Compound & Space group & System & Method & Remark & Result \\
\hline
Ta3Au2 & I4/mmm & (001) surface, 15.2 Å film & DFT (r2SCAN) & - & mean nearest-neighbour distance 2.832 Å; height difference between the highest and lowest nuclei in the film 13.78 Å; shortest interatomic distance 2.828 Å \\
VOBr₂ & Immm & two-dimensional crystal, 1L & r2SCAN+rVV10 & - & cleavage energy E_cl 0.26 J/m^2 \\
ordered WSe₀.₅Te₁.₅ & Cm & two-dimensional crystal, 1L & rVV10 & - & formation energy from the elements 0.02 eV/atom \\
ordered Ba₀.₅Ca₀.₅N₂ & C2 & neutral Ca_Ba, 24-site supercell & DFT-PBEsol & - & density of states N(E) averaged over approximately E_F ± 0.4 eV 0.464 states/eV per atom \\
Rb₂PdAgF₆ & I4/mmm & neutral Agᵢ, 30-site supercell & DFT (r2SCAN) & - & density of states N(E) averaged over approximately E_F ± 0.4 eV 0.201 states/eV per atom \\
ordered Sn₀.₅Ge₀.₅O₂ & C2/m & neutral v_Ge, relative to the pure elements, supercell of 36 atoms & DFT-PBEsol & - & defect formation energy 11.33 eV \\
K₃YCl₆ & R3̄ & neutral Clᵢ, 30-site supercell & hybrid DFT (HSE06) & - & theoretical largest energy gap near the Fermi level 4.335 eV; theoretical energy gap between occupied and unoccupied states 1.980 eV; total spin moment per cell 1 μ_B; maximum spin magnetic moment on a single atom 0.442 μ_B \\
Ta₄VMoC₄ & P1̄ & W_Ta (site 2 of 2), 1 of 12 replaced & DFT (r2SCAN) & doubtful: the cells may differ in a second way, such as a distortion that only some of them made, so their differences needn't come from the stated change & average distance from the impurity site to the 3 nearest atoms 2.109 Å \\